compound; symmetry; functional; bulk modulus B0 [GPa]
IrRh2Pt; P4/mmm; DFT (PBEsol); 315
ScZr₅Rh₆; Cmmm; MACE-MPA-0 (machine-learned potential); 153
Au₅Ga₂SnPb; Cm; PET-MAD-S 1.6 (machine-learned potential); 80
IrCoNiAl3; Amm2; SevenNet-l3i5 (machine-learned potential); 191